Calculated properties

formula	system	functional	remark	activation energy from the adsorbed reactant [eV]
reaction Ni(iPr-amd)2* → Ni(CH3CH(CH2)NC(CH3)NCH(CH3)CH3)(iPr-amd)* + H* on Al/Ni-terminated NiAl(110) precovered with 0.6 iPr-amd per nm²	1.64 nm² cell, iPr-amd: N,N'-diisopropylacetamidinate	RPBE//rev-vdW-DF2	the layer rearranges into a higher form than its reference, and a lower one may exist; the reactant is unbound in this method, so this means little	1.14
breakdown of CHCHCHCHC already adsorbed on platinum (111) into CHCHCHC* and CH*	-	r²SCAN+rVV10//rev-vdW-DF2	the same calculation in rev-vdW-DF2 missed its lab check	1.32